Computed values

[PBEsol on HSE06 geometries] diamond cubic silicon in Fd-3m, point defect Ag_Si, charge 0, spin 1/2, about Cs symmetry, nucleus: Si with 4 Si at 2.35 to 2.36 Å, 6.71 Å from the atom with the most spin, mean of 2 alike (remark: not the lowest state that a search found; not HSE06's ground state; may be spin-contaminated; sensitive to the k-mesh; rough, as it's sensitive to the k-mesh; the isotropic part lacks core polarization): isotropic part of the ²⁹Si hyperfine tensor = -16.8 MHz, ²⁹Si anisotropic hyperfine parameter b (with A∥ = a + 2b) = -3.21 MHz